First-principles data

transition-state theory on rev-vdW-DF2//r2SCAN+rVV10 (no better than guessing on published processes) run on Si0.5Ge0.5(100), with OH on each dimer's Si and H on its Ge, on alternate sides of the row versus amorphous SiO2 with 4.1 OH per nm², initial uptake of HfCl4 with no inhibitor, precursor at 10 Pa (remark: this method missed its lab check on sticking probabilities; first steps on ideal surfaces, not a film's selectivity; one patch of a glass that a learned potential made; the slab has a lower form; this approach missed its lab check on selectivity) finished: base-10 logarithm of the ratio of the uptake rate on hydroxylated SiGe to that on SiO2 at 150 °C = 0.0, base-10 logarithm of the ratio of the uptake rate on hydroxylated SiGe to that on SiO2 at 250 °C = -0.1, base-10 logarithm of the ratio of the uptake rate on hydroxylated SiGe to that on SiO2 at 350 °C = 0.0
transition-state theory on rev-vdW-DF2//r2SCAN+rVV10 run on amorphous HfO2 with 6.7 OH per nm², reaction O-H* + ZrCl4 → O-ZrCl3* + HCl at a full inhibitor layer of (dimethylamino)trimethylsilane (bound by SiMe3(NMe2) + H* → SiC3H9* + C2H7N; 2.5 per nm²), 1.19 nm² cell, gas at 10 Pa (remark: not checked against measurements; one patch of a glass that a learned potential made; with estimated vibrations) finished: Arrhenius activation energy of the reaction from the adsorbed state at 250 °C = 0.80 eV, log10[k(250 °C)/s⁻¹] for the adsorbed precursor state reacting = 5.3, log10 of the rate constant of the reverse reaction in s⁻¹ at 250 °C = 10.3, log10 of the reactive uptake coefficient at 250 °C = -6.2
r2SCAN+rVV10 run on hydroxylated monoclinic ZrO2 (-111) surface with a bridging OH density of 4.5 nm⁻², H2O adsorbed on a full inhibitor layer of ethanol (bound by EtOH + OH* → C2H5O* + H2O; 4.5 per nm²), 1.33 nm² cell finished: change in the cell's dipole moment on adsorption (positive if its positive end points outward) = 0.01 e Å, zero-point energy (ZPE) contribution to the adsorption energy = 0.10 eV, entropy of adsorption in the harmonic approximation at 250 °C and 1 bar = -161 J/(mol K)
transition-state theory on rev-vdW-DF2//r2SCAN+rVV10 run on Ru(10-10) (clean surface), MoCl5 adsorbed on a full inhibitor layer of aniline (bound by aniline → C6H6N* + ½ H2; 3.3 per nm²), less one molecule per cell,, 0.92 nm² cell, gas at 10 Pa (remark: not checked against measurements; its electronic state is in doubt; r2SCAN+rVV10's magnetism here may be an artefact; with estimated vibrations) finished: base-10 logarithm of the equilibrium fractional coverage of the intact adsorbate at 400 °C, without reactions = 0.0
rev-vdW-DF2//r2SCAN+rVV10 run on methylated amorphous SiO2 as a model for SiOCH, with 2.8 Si–CH3 nm⁻² and 1.4 OH nm⁻², reaction O-[C3H9Si]* + AlHMe2 → O-AlHMe* + [C3H9Si]Me (AlHMe2 = hydridodimethylaluminium) at a full inhibitor layer of (dimethylamino)trimethylsilane (bound by SiMe3(NMe2) + H* → SiC3H9* + C2H7N; 0.7 per nm²), 1.45 nm² cell (remark: not checked against measurements; one patch of a glass that a learned potential made; the slab may have a lower form) finished: apparent barrier (transition state vs. separated reactants) = 0.57 eV, activation barrier relative to the adsorbed state = 1.33 eV, reaction energy with the products still adsorbed, referenced to the separated reactants = -0.68 eV, reaction energy between isolated reactants and isolated products = -0.41 eV
r2SCAN+rVV10 run on bare Cu(111), reaction RuO4 → RuO3* + O* at a full inhibitor layer of isopropanol (bound by iPrOH → C3H7O* + ½ H2; 3.4 per nm²), 1.48 nm² cell (remark: the inhibitors move aside, over an unknown barrier) finished: Bader net atomic charge of the reacting Ru at the saddle point = 1.53 e, Bader net atomic charge of the reacting O at the saddle point = -1.05 e
transition-state theory on r2SCAN+rVV10 run on W(110) (clean surface), reaction [C6H6N]* + Ta(NMe2)5 → NMe2* + [C6H6N]Ta(NMe2)4* (Ta(NMe2)5 = pentakis(dimethylamido)tantalum) at a full inhibitor layer of aniline (bound by aniline → C6H6N* + ½ H2; 2.7 per nm²), less one molecule per cell,, 1.48 nm² cell, gas at 10 Pa (remark: not checked against measurements; from a constrained structure, not a true saddle; with estimated vibrations) finished: Arrhenius activation energy of the reaction from the adsorbed state at 250 °C = 1.83 eV, base-10 logarithm of the Arrhenius A factor for reaction from the adsorbed precursor state in s⁻¹ at 250 °C = 9.6, log10[k(250 °C)/s⁻¹] for the adsorbed precursor state reacting = -8.0, log10 of the rate constant of the reverse reaction in s⁻¹ at 250 °C = -4.0, log10 of the reactive uptake coefficient at 250 °C = -17.8
RPBE//r2SCAN+rVV10 run on TiN(111) surface with a full O monolayer at bulk-continuation N sites, one in three O present as O-H, reaction C6H11O* + H* → C6H12O at a full inhibitor layer of 3-hexyne (bound by hexyne + H* → C6H11*; 3.1 per nm²), 1.62 nm² cell (remark: r2SCAN+rVV10 missed its lab check on layers' densities and losses) finished: ΔE‡ = 1.33 eV, ΔE_r (products adsorbed on the surface) = 0.97 eV, reaction energy with products at infinite separation = -0.36 eV, product desorption energy = -1.33 eV